Calculated properties

We ran MN12-SX on C₇H₅Br₂NO₂ (P-1) (+1.5% [001] uniaxial strain) and found that its theoretical band gap is 3.70 eV.
When Bi₁₂HfO₂₀ (I23) (biaxially strained by +1.2% in the (001) plane) is calculated with HSE06, the theoretical band gap is 3.40 eV.
When La3Ni2Sn7 (Cmmm) is calculated with GAM, the theoretical band gap is 0.00 eV.
We ran HSE06 on In₃Al₃P₄As₂ (P3m1) and found that its theoretical band gap is 1.74 eV.
When Co₆PtPd (Cm) is calculated with PBEsol, the theoretical band gap is 0.00 eV.
We ran HSE06 on Rb2MgZn2S4 (C2/m) and found that its theoretical band gap is 3.87 eV.
When CdHg₃MgTe₅ (R3m) (P = 3 GPa) is calculated with PBEsol, the theoretical band gap is 0.00 eV.
When thiourea (CH4N2S) phase VI (Pnma) (at 4 GPa) is calculated with LDA, the theoretical band gap is 2.71 eV.
When VTe₂ (R3m) (P = 1 GPa) is calculated with HSE06+D3(BJ), the theoretical band gap is 0.00 eV.
When Ti₆NbAl₅ (Cmmm) is calculated with optB88-vdW, the theoretical band gap is 0.00 eV.
When BiAsS₃ (R3m) (using the BiAsSe₃ cell parameters) is calculated with LDA, the theoretical band gap is 0.40 eV.
We ran HSE06 on FrLiHgTe₂ (I-4m2) and found that its theoretical band gap is 1.40 eV.